Computed values

Task: estimate the r²SCAN result for Zr-site Ba in monoclinic ZrO₂ (defect charge of -2) (remark: HSE06 may give another structure).
Answer: average Bader charge of 2 Zr atoms 3.5 Å from the defect center 2.65 e, Bader charge of one O atom 3.5 Å from the defect center -1.32 e, average Bader charge of 2 Zr atoms 3.6 Å from the defect center 2.65 e, average Bader charge of 2 O atoms 3.6 Å from the defect center -1.33 e, Bader charge of one Zr atom 4.0 Å from the defect center 2.62 e and Bader charge of one O atom 4.7 Å from the defect center -1.34 e